DFT results

HSE06 run on beta-N4Si3, Mg-for-Si substitution (Mg_Si), charge 0, spin 1, about Cs symmetry, nucleus: N with 3 Si at 1.74 to 1.77 Å, 2.84 Å from the atom with the most spin, mean of 2 alike finished: principal ¹⁴N hyperfine value (smallest in size) = 0.58 MHz, principal ¹⁴N hyperfine value (middle in size) = 0.63 MHz, principal ¹⁴N hyperfine value (largest in size) = 8.16 MHz, core-polarization part of the isotropic ¹⁴N hyperfine coupling = -2.43 MHz
HSE06 run on GaN (gallium nitride), vacancy-F pair (Va_Ga–F_N), charge 0, spin 1/2, about C1 symmetry, nucleus: N with 4 Ga at 1.94 to 1.96 Å, 2.98 Å from the atom with the most spin finished: principal ¹⁴N hyperfine value (smallest in size) = 2.61 MHz, principal ¹⁴N hyperfine value (middle in size) = 2.62 MHz, principal ¹⁴N hyperfine value (largest in size) = 8.40 MHz, core-polarization part of the isotropic ¹⁴N hyperfine coupling = -1.80 MHz